DFT results

* tetragonal Ti2CrRh [No. 123], neutral Ti_Rh defect, 32-atom cell, chemical potentials of the pure elements: PET-OMat-S (machine-learned potential) defect formation energy 2.01 eV
* tetragonal InSb2O4Br [No. 123], neutral Sb_In defect, 32-atom cell, chemical potentials of the pure elements: SevenNet-0 (machine-learned potential) defect formation energy 1.53 eV
* ZrTi2SnS8 [P3m1], neutral Ti vacancy (site 2 of 2), 36-atom cell, from the pure elements: r2SCAN (remark: doubtful: it includes the strain energy of another functional's geometry) defect formation energy 5.35 eV
* trigonal SrAlSi2 [No. 164], neutral H_i defect, 32-atom cell, chemical potentials of the pure elements: PBEsol defect formation energy -0.02 eV